Calculated properties

Formula	System	Functional	Remark	Ti 2p3/2 core-level binding energy (CLBE, Fermi-level reference, aligned to one measured peak) [eV]
bare, unpassivated (001) surface of the C54 polymorph of TiSi$_2$	surface Ti atom (bonded to 7 Si, and to O of the adsorbate; 0.1 Å above the adsorbate-free surface's top heavy atom; one of 2 alike) beside intact adsorbed RuO4, adsorption density 0.64 nm⁻²	RPBE ΔSCF on r²SCAN+rVV10 geometries	its lab check passed, but had no case like this; the thin slab distorts; the surface is metastable, as it has a lower form; partly dissociated, with a bond stretched by over 18%; its calibration, in a metal, may not carry over; at best metastable, as a reacted form is lower; a bond of the surface opens	454.14